DFT results

| crystal | system | theory | remark | result |
|---|---|---|---|---|
| amorphous In-Ga oxide (In:Ga = 3:1) | O atom (bonded to 2 In and 1 Ga at 1.90 to 2.18 Å) (the higher in coupling of 2 such), defect-free, quenched sample 8 | HSE06 on r²SCAN geometries | such values missed their lab check; a learned potential made the glass | quadrupole coupling C_Q of ¹⁷O 4.99 MHz |
| amorphous 3:2:1 indium-gallium-zinc oxide | O atom (bonded to 2 In and 2 Ga; 3.39 Å from the defect) at interstitial H (charge -1; as a hydroxyl; nearest metals Zn at 2.4 Å, Ga at 2.4 Å, Ga at 2.5 Å, Ga at 2.7 Å and In at 2.9 Å) | HSE06 on r²SCAN geometries | such values missed their lab check; a learned potential made the glass; metals trap two of the electrons, and in HSE06 such forms are almost never as stable as charge +1; includes a lasting rearrangement of the glass | quadrupole coupling C_Q of ¹⁷O -3.13 MHz |
| amorphous 1:4:1 indium-gallium-zinc oxide | O atom (bonded to 2 In, 1 Ga and 1 Zn; to 1 In, 1 Ga and 1 Zn without the defect; 3.95 Å from the defect) at interstitial H (charge -1; as H on metal; nearest metals Ga at 1.7 Å, Ga at 1.8 Å, Ga at 2.6 Å, Zn at 2.7 Å and In at 3.1 Å) | LAK on r²SCAN geometries | such values missed their lab check; a learned potential made the glass; usually not the lowest form at this charge | quadrupole coupling C_Q of ¹⁷O 2.35 MHz |
| glassy Ga₂O₃ | O atom (neighbours Ga at 1.83 Å (which has 4 O), Ga at 1.85 Å (4 O); 3.94 Å from the defect) at an O vacancy holding one H (charge -1; as H on metal; the missing O was bonded to 3 Ga; nearest metals Ga at 1.4 Å, Ga at 1.7 Å, Ga at 2.1 Å, Ga at 3.1 Å and Ga at 3.5 Å) | LAK on r²SCAN geometries | such values missed their lab check; a learned potential made the glass; metals trap two of the electrons | quadrupole coupling C_Q of ¹⁷O 4.33 MHz; field-gradient asymmetry η 0.65 |
| amorphous In-Ga-Zn oxide (In:Ga:Zn = 2:3:1) | O atom (bonded to 1 In and 2 Ga at 1.86 to 2.20 Å), defect-free, quenched sample 6 | HSE06 on r²SCAN geometries | such values missed their lab check; a learned potential made the glass | quadrupole coupling C_Q of ¹⁷O 6.04 MHz |
| amorphous In-Ga-O with In:Ga = 1:2 | O atom (bonded to 3 In and 1 Ga; 3.74 Å from the defect) at an O vacancy (charge +2; the missing O was bonded to 2 In and 1 Ga; nearest metals Ga at 2.2 Å, In at 2.5 Å, Ga at 2.5 Å, In at 2.9 Å and In at 3.5 Å) | LAK on r²SCAN geometries | such values missed their lab check; a learned potential made the glass; the sign means little, as η is near 1 | quadrupole coupling C_Q of ¹⁷O 2.09 MHz |
| amorphous In-Ga-O with In:Ga = 2:1 | O atom (bonded to 3 In; 4.00 Å from the defect) at interstitial H (charge -1; as a hydroxyl; nearest metals In at 2.4 Å, In at 2.5 Å, In at 2.5 Å, In at 2.9 Å and Ga at 3.2 Å) | HSE06 on r²SCAN geometries | such values missed their lab check; a learned potential made the glass; it may ionize in a larger cell; metals trap two of the electrons, and in HSE06 such forms are almost never as stable as charge +1; includes a lasting rearrangement of the glass | quadrupole coupling C_Q of ¹⁷O 6.53 MHz |
| amorphous Ga-Zn-O with Ga:Zn = 5:1 | O atom (bonded to 3 Ga and 1 Zn at 1.85 to 2.19 Å), melt-quench model no. 8, without defects | DFT-r2SCAN | such values missed their lab check; a learned potential made the glass; the sign means little, as η is near 1 | quadrupole coupling C_Q of ¹⁷O 1.86 MHz; field-gradient asymmetry η 0.93 |
| amorphous Ga-Zn-O with Ga:Zn = 1:1 | O atom (bonded to 2 Ga and 1 Zn; 1.71 Å from the defect) at interstitial H (charge -1; as a hydroxyl; nearest metals Zn at 2.4 Å, Ga at 2.5 Å, Ga at 2.6 Å, Zn at 2.7 Å and Ga at 3.0 Å) | HSE06 on r²SCAN geometries | such values missed their lab check; a learned potential made the glass; metals trap two of the electrons; includes a lasting rearrangement of the glass | quadrupole coupling C_Q of ¹⁷O 4.00 MHz |
| amorphous In-Zn oxide (In:Zn = 2:1) | O atom (bonded to 2 In and 1 Zn; 3.02 Å from the defect) at an O vacancy holding one H (charge +1; as H on metal; the missing O was bonded to 3 In and 1 Zn; nearest metals In at 2.1 Å, In at 2.2 Å, In at 2.5 Å, Zn at 2.7 Å and In at 3.6 Å) | LAK on r²SCAN geometries | such values missed their lab check; a learned potential made the glass; includes a lasting rearrangement of the glass | quadrupole coupling C_Q of ¹⁷O 4.38 MHz |
| amorphous 1:1:2 indium-gallium-zinc oxide | O atom (bonded to 2 In and 1 Zn; 3.41 Å from the defect) at an O vacancy holding two H (charge +2; as one H on metal and a hydroxyl; the missing O was bonded to 2 In and 2 Zn; nearest metals Zn at 1.9 Å, In at 2.2 Å, In at 2.5 Å, Zn at 2.6 Å and Ga at 3.3 Å) | DFT-r2SCAN | such values missed their lab check; a learned potential made the glass | quadrupole coupling C_Q of ¹⁷O 4.15 MHz; field-gradient asymmetry η 0.75 |
| amorphous In-Zn-O with In:Zn = 5:1 | O atom (bonded to 3 In at 2.05 to 2.18 Å), melt-quench model no. 6, without defects | DFT-r2SCAN | such values missed their lab check; a learned potential made the glass | quadrupole coupling C_Q of ¹⁷O 1.89 MHz; field-gradient asymmetry η 0.78 |
| amorphous Ga-Zn-O with Ga:Zn = 2:1 | O atom (bonded to 2 Ga and 1 Zn; 2.69 Å from the defect) at interstitial H (charge -1; as H on metal; nearest metals Ga at 1.6 Å, Zn at 1.8 Å, Ga at 3.0 Å, Ga at 3.1 Å and Ga at 3.2 Å) | HSE06 on r²SCAN geometries | such values missed their lab check; a learned potential made the glass; usually not the lowest form at this charge; includes a lasting rearrangement of the glass | quadrupole coupling C_Q of ¹⁷O 5.15 MHz |
| amorphous In-Ga-O with In:Ga = 1:5 | O atom (bonded to 2 In and 1 Ga at 1.81 to 2.11 Å), melt-quench model no. 6, without defects | DFT-r2SCAN | such values missed their lab check; a learned potential made the glass | quadrupole coupling C_Q of ¹⁷O 5.23 MHz; field-gradient asymmetry η 0.52 |
| amorphous In-Ga-Zn oxide (In:Ga:Zn = 2:1:3) | O atom (bonded to 1 In, 1 Ga and 2 Zn; 2.90 Å from the defect) at interstitial H (charge -1; as H on metal; nearest metals Zn at 1.7 Å, In at 1.9 Å, Zn at 2.9 Å, Zn at 3.4 Å and Ga at 3.5 Å) | DFT-r2SCAN | such values missed their lab check; a learned potential made the glass; usually not the lowest form at this charge; includes a lasting rearrangement of the glass | quadrupole coupling C_Q of ¹⁷O -1.97 MHz; field-gradient asymmetry η 0.56 |
| amorphous Ga-Zn-O with Ga:Zn = 1:5 | O atom (bonded to 1 Ga and 3 Zn; 2.95 Å from the defect) at an O vacancy holding one H (charge +1; as H on metal; the missing O was bonded to 1 Ga and 3 Zn; nearest metals Zn at 1.7 Å, Zn at 2.1 Å, Zn at 2.2 Å, Ga at 3.0 Å and Zn at 3.4 Å) | DFT-r2SCAN | such values missed their lab check; a learned potential made the glass | quadrupole coupling C_Q of ¹⁷O -3.97 MHz; field-gradient asymmetry η 0.74 |
| amorphous In-Zn oxide (In:Zn = 1:1) | O atom (bonded to 2 In and 3 Zn; to 2 In and 2 Zn without the defect; 3.15 Å from the defect) at an O vacancy (charge +2; the missing O was bonded to 2 In and 2 Zn; nearest metals In at 2.1 Å, In at 2.2 Å, Zn at 2.4 Å, Zn at 2.7 Å and Zn at 3.3 Å) | DFT-r2SCAN | such values missed their lab check; a learned potential made the glass | quadrupole coupling C_Q of ¹⁷O 3.74 MHz; field-gradient asymmetry η 0.22 |
| glassy InGaZnO₄ | O atom (bonded to 1 In, 1 Ga and 1 Zn; 2.68 Å from the defect) at interstitial H (charge +1; as a hydroxyl; nearest metals Ga at 2.5 Å, Ga at 2.5 Å, In at 2.8 Å, In at 2.8 Å and Ga at 3.2 Å) | DFT-r2SCAN | such values missed their lab check; a learned potential made the glass; includes a lasting rearrangement of the glass; the sign means little, as η is near 1 | quadrupole coupling C_Q of ¹⁷O -4.91 MHz; field-gradient asymmetry η 0.91 |
| amorphous In-Ga-O with In:Ga = 1:1 | O atom (bonded to 1 In and 2 Ga; 3.65 Å from the defect) at an O vacancy holding one H (charge -1; as H on metal; the missing O was bonded to 4 In; nearest metals In at 2.0 Å, In at 2.1 Å, In at 2.3 Å, In at 2.4 Å and In at 3.8 Å) | LAK on r²SCAN geometries | such values missed their lab check; a learned potential made the glass; it may ionize in a larger cell; metals trap two of the electrons, and in HSE06 such forms are almost never as stable as charge +1 | quadrupole coupling C_Q of ¹⁷O 3.29 MHz |
| amorphous 10:1:1 indium-gallium-zinc oxide | O atom (bonded to 4 In at 2.05 to 2.29 Å), melt-quench model no. 6, without defects | HSE06 on r²SCAN geometries | such values missed their lab check; a learned potential made the glass | quadrupole coupling C_Q of ¹⁷O 1.67 MHz |
| amorphous 1:1:4 indium-gallium-zinc oxide | O atom (bonded to 1 In and 2 Zn at 1.92 to 2.05 Å), melt-quench model no. 6, without defects | DFT-r2SCAN | such values missed their lab check; a learned potential made the glass; the sign means little, as η is near 1 | quadrupole coupling C_Q of ¹⁷O -4.74 MHz; field-gradient asymmetry η 0.92 |